Calculated properties

- gas-phase reaction Ru(tmm)(CO)2 + C6H5OH → RuH(OC6H5)(tmm)(CO)2, second reactant: a molecular model of a phenolic hydroxyl; surface modeled: an oxidised carbon mask, or a resist; tmm: trimethylenemethane: ωB97X-D3(BJ) (remark: a species has a lower, rearranged form; a species is a high-lying triplet, not what would really form) q_Hirshfeld(Ru) in the product 0.34 e
- gas-phase oxidative-addition pathway from Ru(CH2CHCH2)2 + HI to RuH(CH2CHCH2)2I: ωB97X-D3(BJ) (remark: a species has a lower, rearranged form) q_Hirshfeld(Ru) in the product 0.36 e